ordered NbSn0.5Si0.5As (P2_1/m) (2 + 2 superlattice) was studied in PBEsol, where its near-Fermi-level density of states (DOS, window half-width ≈ 0.4 eV) equals 0.306 states/eV per atom. Within r2SCAN, ordered ZnSe0.5S0.5 (P4/nmm) (4 + 4 superlattice) is found to have a near-Fermi-level density of states (DOS, window half-width ≈ 0.4 eV) of 0.196 states/eV per atom. A15 V3Pd (Pm-3n) was studied in r2SCAN, where its near-Fermi-level density of states (DOS, window half-width ≈ 0.4 eV) equals 1.280 states/eV per atom. Within revTPSS, Sr2InSi (Amm2) is found to have a near-Fermi-level density of states (DOS, window half-width ≈ 0.4 eV) of 0.432 states/eV per atom. Within PBEsol, Ag3Sn (I4/mmm) is found to have a near-Fermi-level density of states (DOS, window half-width ≈ 0.4 eV) of 0.287 states/eV per atom. Hf2C (Fd-3m) was studied in PBEsol, where its near-Fermi-level density of states (DOS, window half-width ≈ 0.4 eV) equals 0.382 states/eV per atom. Within r2SCAN+rVV10, Cr2C (I4/mcm) is found to have a near-Fermi-level density of states (DOS, window half-width ≈ 0.4 eV) of 0.797 states/eV per atom. Zr2TaAu (P4/mmm) was studied in vdW-DF3-opt1, where its near-Fermi-level density of states (DOS, window half-width ≈ 0.4 eV) equals 1.033 states/eV per atom. Within HSE06+D3(BJ), HfZrTi2Te8 (P21/m) (2 + 2 superlattice) is found to have a near-Fermi-level density of states (DOS, window half-width ≈ 0.4 eV) of 0.251 states/eV per atom. Within PBEsol, Ti3V3MoFe (R3) (1 + 1 superlattice) is found to have a near-Fermi-level density of states (DOS, window half-width ≈ 0.4 eV) of 1.225 states/eV per atom. Within WC, CoAlGe (P4/nmm) is found to have a near-Fermi-level density of states (DOS, window half-width ≈ 0.4 eV) of 0.486 states/eV per atom, a spin polarization near the Fermi level of 11.24 % and a maximum local spin moment of 0.363 μB. Within v2-sregTM, TiNb4In (Amm2) is found to have a near-Fermi-level density of states (DOS, window half-width ≈ 0.4 eV) of 1.119 states/eV per atom. Ti4In (Immm) was studied in v2-sregTM, where its near-Fermi-level density of states (DOS, window half-width ≈ 0.4 eV) equals 1.242 states/eV per atom. Within r2SCAN+rVV10, TaRhCuPt3 (R3m) is found to have a near-Fermi-level density of states (DOS, window half-width ≈ 0.4 eV) of 0.726 states/eV per atom. Within HSE06, Sc3CuPt (P2/m) (1 + 1 superlattice) is found to have a near-Fermi-level density of states (DOS, window half-width ≈ 0.4 eV) of 0.540 states/eV per atom. PdPtAuZn (P4/mmm) (2 + 2 superlattice) was studied in HSE06, where its near-Fermi-level density of states (DOS, window half-width ≈ 0.4 eV) equals 0.397 states/eV per atom. Within PBEsol, IrGe (P63/mmc) is found to have a near-Fermi-level density of states (DOS, window half-width ≈ 0.4 eV) of 0.359 states/eV per atom, a Voigt–Reuss–Hill shear modulus of 71.88 GPa, a VRH-averaged elastic modulus E of 193.6 GPa, an elastic stiffness constant C11 of 251.4 GPa, an elastic stiffness constant C12 of 185.4 GPa and an elastic stiffness constant C13 of 153.6 GPa. Within r2SCAN, Ir2SnPb (P-6m2) is found to have a near-Fermi-level density of states (DOS, window half-width ≈ 0.4 eV) of 0.442 states/eV per atom. Within PBEsol, CoPdNi6Ge4 (P4mm) (2 + 2 superlattice) is found to have a near-Fermi-level density of states (DOS, window half-width ≈ 0.4 eV) of 0.499 states/eV per atom. CoPt2Al2 (Imm2) was studied in r2SCAN, where its near-Fermi-level density of states (DOS, window half-width ≈ 0.4 eV) equals 0.637 states/eV per atom. Within SCAN+rVV10, AuF2 (Immm) is found to have a near-Fermi-level density of states (DOS, window half-width ≈ 0.4 eV) of 0.302 states/eV per atom. Within LDA, LiCoIrSi (F-43m) (1 + 1 superlattice) is found to have a near-Fermi-level density of states (DOS, window half-width ≈ 0.4 eV) of 0.565 states/eV per atom, a Voigt–Reuss–Hill shear modulus of 121.0 GPa, a VRH-averaged elastic modulus E of 309.0 GPa, a maximum zone-centre vibrational frequency of the computational cell of 545.4 1/cm, an isotropic Poisson ratio (VRH) of 0.277 and a polycrystalline longitudinal elastic wave velocity vl of 5.977 km s⁻¹. Pt2Cu3Au3 (P2/m) (1 + 1 superlattice) was studied in WC, where its near-Fermi-level density of states (DOS, window half-width ≈ 0.4 eV) equals 0.369 states/eV per atom. Within LDA, CoPdSi2 (P2_1) is found to have a near-Fermi-level density of states (DOS, window half-width ≈ 0.4 eV) of 0.389 states/eV per atom. LuNi2Sb (P6_3/mmc) was studied in PBEsol, where its near-Fermi-level density of states (DOS, window half-width ≈ 0.4 eV) equals 0.594 states/eV per atom. Within mBEEF, ordered Ga0.5In0.5O (R-3m) is found to have a near-Fermi-level density of states (DOS, window half-width ≈ 0.4 eV) of 0.127 states/eV per atom. Nb4C3 (R-3m) was studied in LDA, where its near-Fermi-level density of states (DOS, window half-width ≈ 0.4 eV) equals 0.353 states/eV per atom. Within r2SCAN+D3(BJ)+SOC, TaTiSi4 (F222) (1 + 1 superlattice) is found to have a near-Fermi-level density of states (DOS, window half-width ≈ 0.4 eV) of 0.260 states/eV per atom. Cr2Co (Fd-3m) was studied in HSE06, where its near-Fermi-level density of states (DOS, window half-width ≈ 0.4 eV) equals 0.560 states/eV per atom. Within PBEsol, MnCo3Ga4 (P4/mmm) is found to have a near-Fermi-level density of states (DOS, window half-width ≈ 0.4 eV) of 0.533 states/eV per atom, a spin polarization near the Fermi level of -4.53 %, a maximum local spin moment of 2.371 μB, a magnetocrystalline anisotropy K per atom (K > 0 for an easy axis) of 0.059 meV atom⁻¹, a Ku of 0.797 MJ/m³ and an orbital moment m_orb of the most strongly magnetic element of 0.026 μB. Nb6InSn (P-4m2) (2 + 2 superlattice) was studied in r2SCAN (remark: doubtful: the average over energy may be far from the value at the Fermi level itself, and can even change the other way), where its near-Fermi-level density of states (DOS, window half-width ≈ 0.4 eV) equals 1.170 states/eV per atom. Pd2B (I4/mcm) was studied in SOGGA11, where its near-Fermi-level density of states (DOS, window half-width ≈ 0.4 eV) equals 0.395 states/eV per atom.